{"formula": "4H-CSi", "case": "Cr_C center, 4H polytype, quasi-cubic (k) C site, charge +1, 3 unpaired electrons, Cr relaxed off the site, like an interstitial beside a vacancy, no free-carrier scattering, 1e20 defects/cm³", "xc": "PBEsol (partly with r²SCAN force constants) + T-matrix and Boltzmann transport", "remark": "the same calculation in r2SCAN missed its lab check on dopants that give free carriers; the defect's scattering is probably a little low; leaves out scattering by the defect's spin or reorientation; from a small supercell, whose images affect the defect strongly", "300 K lattice thermal conductivity k_⊥c [W/(m K)]": 135, "lattice thermal conductivity along the c axis at room temperature [W/(m K)]": 129}